Computed values

Within PBEsol, Ti transport along the Σ11 (113)/[1-10] symmetric tilt grain boundary in face-centred cubic Cu (remark: the same calculation in r2SCAN missed its lab check) is found to have a Ti–V pair migration energy along [1-10] (Cu sites) of 0.71 eV and a Ti–V pair migration energy along [33-2] (Cu sites) of 1.07 eV.